Q: What does PET-OMat-S (machine-learned potential) give for a (112̄0)-oriented ordered Hf₀.₅Zr₀.₅ surface (P6̄m2, no. 187) (6.3 Å film)?
A: The γ_surf is 1.76 J m-2.

Task: estimate the PBE+D4 result for BiSb₃S₄Br₄ (Pm, no. 6) (remark: doubtful: it includes the strain energy of another functional's geometry).
Answer: formation energy from the elements -0.65 eV atom⁻¹